First-principles data

At the GGA-PBEsol level, cubic ScPtNiSn(110) surface (F-43m, no. 216) (6.8 Å thin film) shows a surface energy of 1.27 J/m².
According to BLYP, the (001) surface of CsAuSe3 (C2/c) (10.6 Å film) has an electron affinity of 2.85 eV.